1. glassy Ta0.4Si0.39Hf0.21O2.2: DFT-r2SCAN (remark: a learned potential made the glass) ε_s 9.810
2. glassy Nb0.53Si0.24Ti0.23O2.265: DFT-r2SCAN (remark: a learned potential made the glass) ε_s 17.539